Calculated properties

Formula, Space group, System, Functional, Remark, Result
InGa₃NP₂As, "Pmm2, #25", -1.5% biaxial strain in the (001) plane, evGW0@r²SCAN, -, computed Eg^dir 0.659 eV
Zr2CoAl8, P4/mmm, -, HISS+SOC, -, electronic density of states near the Fermi level (within about 0.4 eV) 0.271 states/eV per atom
MgIn₂Se₄, "I-42m, #121", -, DFT (PBEsol), doubtful, ε(0) 10.5
AgCuAl2O4, P-6m2, -, DFT (PBEsol), doubtful: two programs disagree under PBEsol, computed electronic band gap 1.12 eV
Mg₂Mn₃O₈, "P6₃mc, #186", -, vdW-DF-cx, -, magnetic moment 0.69 μB per atom
ZrO, "P-62m, #189", on the lattice of TiO, DFT (PBEsol), -, electronic density of states near the Fermi level (within about 0.2 eV) 0.058 states/eV per atom; Drude plasma energy ħω_p averaged over directions 2.335 eV; in-plane Drude plasma frequency 2.287 eV; ωp ∥ c 2.426 eV; mean ρ0 × λ over crystal directions 59.98 10⁻¹⁶ Ω m²; ρλ figure of merit for basal-plane transport 59.69 10⁻¹⁶ Ω m²
HfTaZrSi₆, "P2, #3", -, DFT (PBEsol), without LO-TO splitting, maximum zone-center phonon frequency (no LO-TO splitting) 388 cm-1
In5As4Sb, I-4m2, -, PET-OMat-S (machine-learned potential), -, "lowest optical-branch frequency at the BZ center (negative for an imaginary mode) 36.83 cm-1; mean phonon thermal conductivity κph at a temperature of 300 K 9.695 W m-1 K-1; κL (⊥ c, 300 K) 10.96 W m-1 K-1; directionally averaged lattice thermal conductivity at 300 K without isotope scattering 9.711 W m-1 K-1"
Ba₂SeF₂, "I4/mmm, #139", -, PET-MAD-S 1.6+D3(BJ) (machine-learned potential), -, formation energy per atom -3.51 eV atom⁻¹
Co₃Si, "Fm-3m, #225", -, HISS, -, magnetic moment 1.21 μB per atom
CdAg2TiS4, I-4, on the lattice of MgAg2TiS4, HSE06 hybrid DFT, -, computed electronic band gap 2.06 eV
AgAlTe2, P-4m2, -, PET-OMAD-S (machine-learned potential), -, G_VRH 16.33 GPa; Hill Young's modulus EH 44.03 GPa; elastic stiffness constant C11 74.50 GPa; elastic stiffness constant C12 26.75 GPa; elastic stiffness constant C13 42.37 GPa; elastic stiffness constant C33 63.87 GPa
Au₂BrI, "P-42₁m, #113", "+1% uniaxial strain along [110], other dimensions held", r²SCAN+D3(BJ), -, average distance from each atom to its closest neighbor 2.518 Å; minimum first-shell distance around I 2.610 Å; first-shell I bond distance (max.) 2.610 Å
Y₂ZnNiB₂N₂, "P-4m2, #115", -, MACE-MPA-0 (machine-learned potential), -, formation energy per atom -0.98 eV atom⁻¹
HfSe₂, "Pnma, #62", -, SevenNet-l3i5 (machine-learned potential), -, volume per atom 20.8 Å³ per atom
Au₂AgInSb, "P3m1, #156", -, HSE06 hybrid DFT, doubtful: it relaxed to a cell whose proportions differ from the given one's by over 8%; without LO-TO splitting, maximum zone-center phonon frequency (no LO-TO splitting) 119 cm-1